[ωB97M-V/SMD//B3LYP-D4] aqueous [B(OH)2F-F]⁻, prior to attack on the bond marked by the dash: Wiberg index of the scissile B–F bond to the leaving group = 0.67, IAO-derived charge of the boron center = 1.02 e, net atomic charge of the leaving F from IAO population analysis = -0.56 e, E_HOMO = -10.565 eV, LUMO energy (may be a diffuse state) = 0.765 eV
[ωB97M-V/SMD//B3LYP-D4] first transition state in the aqueous cleavage of the B-F bond of [B(OH)F2-F]⁻ by acid hydrolysis with H3O⁺, 3 further explicit waters, etchant at 1 mol/L, dissociative path; at this point: B-F breaks and H transfer: Wiberg index of the scissile B–F bond to the leaving group = 0.18, IAO-derived charge of the boron center = 1.10 e, net atomic charge of the leaving F from IAO population analysis = -0.55 e